First-principles data

wurtz-kesterite Ag2CdSnS4, F-on-S substitution, at (0.14, 0.33, 0.26) on Wyckoff site 2a, growth optimized to form this defect | r2SCAN+rVV10 with HSE06 band edges | formation energy with Fermi level at valence band top (charge +1): 0.21 eV | formation energy with Fermi level at valence band top (charge -1): 2.60 eV
zeta-Cu10Sn3 (P6_3/m, no. 176), (10-10) facet, terminated by 2 Cu, with Cu5Sn beneath | r2SCAN | tensile surface stress averaged over directions: 2.3 N/m